{"compound": "trigonal Cu₂Al₃", "space_group": "P-3m1", "system": "isolated 2 nm thick (0001) slab, 20 atomic layers, both faces Al-terminated and cut 0.95 Å above the next Cu layer, 300 K, current along [11-20]", "method": "DFT-r2SCAN", "remark": "not checked against measurements; magnetic here, unlike the bulk, perhaps spuriously; another spin state competes", "Sharvin conductance per unit width with EF shifted by -0.2 eV [G₀/nm]": 15.7, "Sharvin conductance per unit width with EF shifted by -0.1 eV [G₀/nm]": 15.6, "Sharvin conductance per unit width with EF shifted by +0.1 eV [G₀/nm]": 14.7, "Sharvin conductance per unit width with EF shifted by +0.2 eV [G₀/nm]": 14.4}